DFT results

1. otherwise H-passivated Ge(110) surface, reaction GeH3Cl(g) → GeH3* + Cl* (dissociative adsorption) at two bonded surface atoms (bare Ge and bare Ge), cell cross-section 1.36 nm² parallel to the surface: transition-state theory on HSE06-D3(BJ)//r2SCAN+rVV10 with a ωB97M-V cluster correction (remark: r2SCAN+rVV10 missed its lab check on barriers) log10 of the rate of crossing the barrier in s⁻¹ (from the gas at 1 Torr, per free site, 300 °C) 1.6, log10 of the rate of crossing the barrier in s⁻¹ (from the gas at 1 Torr, per free site, 400 °C) 1.6, log10 of the rate of crossing the barrier in s⁻¹ (from the gas at 1 Torr, per free site, 500 °C) 1.6, log10 of the rate constant of crossing the barrier in s⁻¹ (from the adsorbed state, 300 °C) 7.7, log10 of the rate constant of crossing the barrier in s⁻¹ (from the adsorbed state, 400 °C) 8.3, log10 of the rate constant of crossing the barrier in s⁻¹ (from the adsorbed state, 500 °C) 8.8